{"formula": "bare rutile TiO2(110)", "case": "ordered monolayer of the phosphonic acid C2H7O3P (R-PO(OH)2 → RPO3H* + H*, R = ethyl, H* on a surface anion)", "xc": "optB88-vdW on rev-vdW-DF2 geometries", "remark": "not checked against measurements; sensitive to the slab's thickness; a small difference, which magnifies errors; at one density or more, not every molecule is bonded to the surface; at one density or more, a proton has passed between the heads, so the equation gives their average form; at one density or more, protons moved, so the layer isn't quite the equation's product", "reaction energy per added molecule (on going from 3.49 to 5.23 per nm², negative if favourable) [eV]": -1.2}